DFT results

[WC] monoclinic Bi1 S3 Sc1 [No. 11]: formation energy = -1.16 eV per atom
[PET-MAD-S 1.6 (machine-learned potential)] tetragonal Au1 Ga1 Zn2 [No. 123]: formation energy = -0.09 eV per atom
[PET-OMat-S (machine-learned potential)] orthorhombic Co3 Ni1 Si6 V2 [No. 42]: formation energy = -0.46 eV per atom
[LDA] rhombohedral Cd1 Hg2 Se5 Zn2 [No. 160] (remark: doubtful: it includes the strain energy of another functional's geometry): formation energy = -0.38 eV per atom
[BEEF-vdW] rhombohedral Au1 In1 O2 [No. 166]: formation energy = -1.03 eV per atom
[PBEsol] InAl2P2Sb [Cm]: formation energy = -0.25 eV per atom
[LDA] monoclinic As4 K3 Rb1 Sn2 [No. 8] (remark: doubtful: it includes the strain energy of another functional's geometry): formation energy = -0.40 eV per atom
[HSE06] orthorhombic TaB2 (tantalum diboride) [No. 59] (remark: doubtful: it includes the strain energy of another functional's geometry): formation energy = -0.34 eV per atom [measured: TaB2 (hexagonal, P6/mmm): formation enthalpy -209.2 kJ/mol (298 K)]
[PBEsol] monoclinic As1 Ga5 N2 Sb2 [No. 8]: formation energy = -0.08 eV per atom
[HSE06] monoclinic Pd3 Ti2 [No. 12] (remark: doubtful: it relaxed to a cell whose proportions differ from the given one's by over 8%): formation energy = -0.68 eV per atom
[LDA] cubic Ca3 Mg1 [No. 221] (remark: doubtful: it includes the strain energy of another functional's geometry): formation energy = -0.03 eV per atom
[rSCAN] tetragonal Al3 Ni2 [No. 139] (remark: doubtful: it includes the strain energy of another functional's geometry): formation energy = -0.53 eV per atom [measured: Al3 Ni2 (P-3m1): formation enthalpy -67.5 kcal/mol, or -0.585 eV/atom (298 K)]
[PET-OMat-S (machine-learned potential)] TiCo3Zn2 [P4/mmm]: formation energy = -0.20 eV per atom
[PBEsol] In2SnSi3O11 [P1] (remark: doubtful: it includes the strain energy of another functional's geometry): formation energy = -2.10 eV per atom
[BEEF-vdW] tetragonal As2 Cd1 Mg1 Rb2 [No. 115]: formation energy = -0.53 eV per atom
[PBEsol] Ta2Nb3W [Cmmm]: formation energy = -0.02 eV per atom